First-principles data

According to r2SCAN, Cd2Tm [P6/mmm, no. 191] has a resistivity at 300 K of 23.3 μΩ cm. At the HSE06 level, mullite-type Al4Bi2O9 shows a calculated least direct gap of 4.10 eV and a calculated band gap with spin-orbit coupling of 3.92 eV. According to r2SCAN, Sn2CuCoSc2 [P-4m2, no. 115] has a volume of 20.0 Å³/atom. At the r²SCAN+rVV10 level, MgCdSe2 [I-42d] shows a density of 4.51 g/cm³, an energy above competing phases of 11 meV/atom and a cohesive energy of 3.22 eV/atom. According to r²SCAN+U, FeMg3Ge2O8 [Pmc21, no. 26] has a calculated least direct gap of 1.99 eV. According to phonons alone in r²SCAN, at 300 K, InPd2La [P63/mmc, no. 194] has a mean free path of electrons at 300 K in r2SCAN, with any correction for spin-orbit coupling of 7.3 nm and a phonon-limited resistivity at 300 K in r2SCAN, with any correction for spin-orbit coupling of 20.04 μΩ cm. At the r2SCAN level, NbReSi [P-62m] shows a root-mean-square Fermi velocity of 2.52 10⁵ m/s, a plasma frequency along a of 2.13 eV, a plasma frequency along b of 2.13 eV and a plasma frequency along c of 3.79 eV. At the HSE06 level, CdSr3O4 [Pm-3m, no. 221] shows a calculated least direct gap of 2.17 eV. At the r2SCAN level, AlYTeO6 [P-31c, no. 163] shows an electronic permittivity by r2SCAN of 3.48. At the r²SCAN+DMFT at 600 K with a fixed double counting, paramagnetic, with an assumed rate for phonons level, Pt3Fe5 [P4/mmm, no. 123] (double counting: fixed, bands: r2scan, kelvin: 600) shows a resistivity at 600 K by DMFT of 80 μΩ cm and a Seebeck coefficient at 600 K by DMFT of -7.2 μV/K. At the r2SCAN level, Ba4Si23 [Pm-3n, no. 223] shows a volume of 20.6 Å³/atom. At the r²SCAN with independent particles and HSE06's gap, at long wavelengths level, Bi2Ge3O9 [P63/m, no. 176] shows a long-wave birefringence by independent particles of 0.025 and a long-wave refractive index by independent particles of 1.87. At the r²SCANh, of the electrons alone, at long wavelengths level, GaLuO3 [P63cm, no. 185] shows a birefringence of 0.002 and a refractive index of 1.946. According to PBEsol, WHfLi2O6 [R3, no. 146] has a volume of 10.6 Å³/atom. At the r²SCAN, on the structure from HSEsol level, HgMgTe2 [R3m, no. 160] shows an electronic permittivity in r2SCAN of 8.34. According to HSE06, Cd4TeSe3 [Pmm2, no. 25] has a calculated least direct gap of 1.28 eV. According to r²SCAN+rVV10, the (101) surface of BaS3 [P-421m] has a surface energy of 0.51 J/m2. At the r2SCAN level, the (0 0 1) surface of Li2Se2 (lithium diselenide) [P-1, no. 2] shows a surface energy of 0.18 J/m2. According to r2SCAN, Ag2MgSr [Pna21, no. 33] has a shear modulus of 15 GPa and a Young's modulus of 41 GPa. At the r2SCAN level, RaPb3O4 [P-62c] shows a lattice thermal conductivity along a at 300 K by the Boltzmann equation in r2SCAN of 0.73 W/(m K), a lattice thermal conductivity along b at 300 K by the Boltzmann equation in r2SCAN of 0.73 W/(m K), a lattice thermal conductivity along c at 300 K by the Boltzmann equation in r2SCAN of 2.44 W/(m K), a free path beyond which half of the heat is carried at 300 K by the Boltzmann equation in r2SCAN of 18.8 nm, a mean lattice thermal conductivity with one isotope of each element at 300 K by the Boltzmann equation in r2SCAN of 1.31 W/(m K) and a share of the heat-carrying phonons' scattering that is by four-phonon collisions at 300 K by the Boltzmann equation in r2SCAN of 18.3 %. At the perturbation theory (r²SCAN) level, HfLaSbO6 [P312, no. 149] shows an electronic permittivity, as AMSET was given it of 3.8. According to HSE06, BiY3S6 [P21/m, no. 11] has a calculated least direct gap of 2.71 eV. According to r²SCAN+rVV10, AuAsS [P21] has a bulk modulus of 32 GPa. According to r2SCAN, Cu3BaO4 [Cmmm, no. 65] has a largest atomic moment of 0.57 μB and a magnetisation of 0.00 T.